[r²SCAN+rVV10] SbPO2F6 (space group P-1): hole mass (at 13° from [10−1]) = 18 m_e, hole mass (at 6° from [1−11]) = 47 m_e
[r2SCAN] Ag₂HP₃O₉ (space group P1̄, No. 2): hole mass (at 15° from [101]) = 10 m_e, hole mass (at 19° from [1−1−1]) = 28 m_e
[r²SCAN+rVV10] MnSb2S4 (space group C2/m): hole mass (at 7° from a) = 0.66 m_e, hole mass (along b) = 0.83 m_e, hole mass (at 7° from the normal to the ab plane) = 4.5 m_e
[r²SCAN+rVV10] C₁₀H₈MnN₆O₄S₂ (space group P1̄, No. 2): hole mass (at 7° from c) = 11 m_e, hole mass (at 20° from the normal to the bc plane) = 28 m_e, hole mass (at 8° from the normal to the ac plane) = 44 m_e
[r²SCAN+rVV10] CuC₁₀N₄H₄S₄Cl₂ (space group P1̄, No. 2): hole mass (at 3° from a) = 3.5 m_e, hole mass (at 2° from b) = 24 m_e
[r²SCAN+rVV10] TlScGeSe₃ (space group P2₁/m, No. 11): hole mass (along b) = 0.38 m_e, hole mass (at 5° from the normal to the bc plane) = 0.40 m_e, hole mass (at 5° from c) = 1.0 m_e
[r²SCAN+U] MnFe₂Ti₃(PO₄)₆ (space group P1, No. 1): hole mass (along [01−1]) = 45 m_e
[r2SCAN] ScRhF6 (space group R-3): hole mass (in the ab plane) = 22 m_e, hole mass (along c) = 9.6 m_e
[r2SCAN] Ba2In2O5 (space group P4/mmm): hole mass (in the ab plane) = 0.60 m_e
[r²SCAN+rVV10] GeOF2 (space group Pnna): hole mass (along b) = 4.7 m_e, hole mass (along a) = 11 m_e
[r²SCAN+U] CuCrF₅ (space group C2/m, No. 12): hole mass (along b) = 3.3 m_e, hole mass (at 4° from a) = 18 m_e
[r2SCAN] BiNbO₄ (space group I4₁/a, No. 88): hole mass (in the ab plane) = 1.1 m_e, hole mass (along c) = 7.8 m_e
[r2SCAN] GaO (space group P41212): hole mass (in the ab plane) = 7.3 m_e, hole mass (along c) = 9.1 m_e
[r²SCAN+U] Zn₂Ni₃O₈ (space group P6₃mc, No. 186): hole mass (in the ab plane) = 5.0 m_e, hole mass (along c) = 4.1 m_e
[r2SCAN] Sr₂Ga₂SiO₇ (space group P2₁, No. 4): hole mass (at 7° from a) = 5.0 m_e, hole mass (along b) = 6.2 m_e, hole mass (at 7° from the normal to the ab plane) = 41 m_e
[r²SCAN+rVV10] K₂MgCdAs₂ (space group P4̄m2, No. 115): hole mass (in the ab plane) = 0.40 m_e, hole mass (along c) = 22 m_e
[r²SCAN+U] Sr₁₀Mg₂Fe₃Mo₅O₃₀ (space group P1̄, No. 2): hole mass (at 2° from [1−10]) = 13 m_e
[r2SCAN] Rb₃GdSb₂O₆ (space group P3̄m1, No. 164): hole mass (in the ab plane) = 0.95 m_e, hole mass (along c) = 1.5 m_e
[r²SCAN+rVV10] MgSnAsP (space group I2₁2₁2₁, No. 24): hole mass (along c) = 0.55 m_e, hole mass (along a) = 0.58 m_e, hole mass (along b) = 0.63 m_e
[r²SCAN+rVV10] RuSe₂ (space group C2/m, No. 12): hole mass (along a) = 0.49 m_e, hole mass (normal to the ab plane) = 0.60 m_e, hole mass (along b) = 1.4 m_e
[r2SCAN] CaCuF₄ (space group I4/mcm, No. 140): hole mass (in the ab plane) = 23 m_e
[r²SCAN+rVV10] K₇O₂I₂Br (space group I4/mmm, No. 139): hole mass (in the ab plane) = 1.4 m_e
[r²SCAN+U] Rh2O3(II)-type Fe2O3 (space group Pbcn): hole mass (along c) = 1.4 m_e, hole mass (along b) = 2.1 m_e, hole mass (along a) = 3.0 m_e
[r²SCAN+U+rVV10] CrSb₂F₁₂ (space group P1̄, No. 2): hole mass (at 14° from the normal to the bc plane) = 12 m_e, hole mass (at 13° from b) = 25 m_e